According to DFT (r2SCAN), CaAlSi (space group P63/mmc) has an enthalpy of formation of -0.45 eV/atom.

According to VASP (PBEsol), 4H-SiC:Al,N ([Al] = 10^19.5 cm⁻³, [N] = 10^19 cm⁻³, growth temperature 1600 °C, anion share 1) has a log10 of the p-type carrier density in 1/cm³ of 18.41, an acceptor ionisation energy of 0.160 eV, a log10(compensating charge concentration [cm^-3]) of 18.69, a log₁₀(solubility/cm⁻³) of 20.16 and a supersaturation of the dopant of -0.321 eV.